Calculated properties

At the HSE06 ΔSCF on r2SCAN geometries level, an O atom (of a hydroxyl; neighbours In at 2.12 Å (which has 6 O), In at 2.25 Å (5 O), In at 2.61 Å (6 O); H at 0.978 Å; 0.98 Å from the defect) at an O vacancy holding two H (charge +2; as one H on metal and a hydroxyl; the missing O was bonded to 1 In and 2 Ga; nearest metals Ga at 1.9 Å, Ga at 2.2 Å, In at 2.8 Å, In at 3.4 Å and In at 3.5 Å) in a-InGaZnO (In:Ga:Zn = 3:1:1) (remark: a learned potential made the glass; without the cell's charged background, about 0.2 eV higher per unit of positive charge) shows a ΔE$_B$(O 1s) with respect to the pristine-film O average of 1.28 eV.